Simulation summary

ordered MgSn₂TeS₀.₅Se₁.₅ (Cm) by MACE-MPA-0 (machine-learned potential) -> lowest optical phonon at the zone centre (negative if imaginary) 25.18 cm⁻¹
ordered Mg₀.₂Cd₀.₈O (I4/m), biaxial ε∥ = -1%, (100) plane by HSE06 -> lowest optical phonon at the zone centre (negative if imaginary) 108.8 cm⁻¹
Rh₂Cu₃ (R3̄m), biaxial ε∥ = +0.5%, (0001) plane by PBEsol -> lowest optical phonon at the zone centre (negative if imaginary) 73.17 cm⁻¹
MgIn₃ (I4/mmm) by PET-OMAD-S (machine-learned potential) -> lowest optical phonon at the zone centre (negative if imaginary) 68.41 cm⁻¹
SrCa₂TeO₆ (R3̄) by MACE-MPA-0+D3(BJ) (machine-learned potential) -> lowest optical phonon at the zone centre (negative if imaginary) 139.6 cm⁻¹
Cd2Hg4STe5 (P3m1), +1.5% uniaxial strain along [1-100], other dimensions held by Stillinger-Weber (force field) -> lowest optical phonon at the zone centre (negative if imaginary) 20.59 cm⁻¹
GaAsO3 (R3m) by SevenNet-0+D3(BJ) (machine-learned potential) -> lowest optical phonon at the zone centre (negative if imaginary) 148.1 cm⁻¹
TiZnAl (P6̄m2) by PBEsol -> lowest optical phonon at the zone centre (negative if imaginary) 103.9 cm⁻¹, resistivity from phonons at 300 K (in the basal plane) 53.25 μΩ cm, resistivity from phonons at 300 K (along c) 14.80 μΩ cm, electron-phonon coupling constant λ 0.233, electrons' mean free path at 300 K 7.847 nm